Computed values

1. LaNi₂Sb₂ (P4/nmm, #129), element: Ni: r²SCAN mean screening shift of the Ni 2p3/2 core level -0.06 eV
2. SrNiP (P63/mmc), element: Ni: r²SCAN mean screening shift of the Ni 2p3/2 core level -0.18 eV
3. La3NiN3 (P4/mmm), element: Ni: r²SCAN mean screening shift of the Ni 2p3/2 core level -0.04 eV
4. ScNi₄Tl (F4̄3m, #216), element: Ni: r²SCAN mean screening shift of the Ni 2p3/2 core level -0.27 eV
5. Heusler LiNi₂Ge (Fm3̄m, #225), element: Ni: r²SCAN mean screening shift of the Ni 2p3/2 core level -0.22 eV
6. HfTiNiRh5 (P4/mmm), element: Ni: r²SCAN mean screening shift of the Ni 2p3/2 core level -0.47 eV
7. ThNi₂ (P6/mmm, #191), element: Ni: r²SCAN mean screening shift of the Ni 2p3/2 core level -0.23 eV
8. AcNi₂Sb₂ (P4/nmm, #129), element: Ni: r²SCAN mean screening shift of the Ni 2p3/2 core level -0.08 eV
9. HfVNiRh5 (P4/mmm), element: Ni: r²SCAN mean screening shift of the Ni 2p3/2 core level -0.49 eV
10. Nb2Ni3Ge (P63/mmc), element: Ni: r²SCAN mean screening shift of the Ni 2p3/2 core level -0.42 eV
11. LaNiGe (P6̄m2, #187), element: Ni: r²SCAN mean screening shift of the Ni 2p3/2 core level -0.18 eV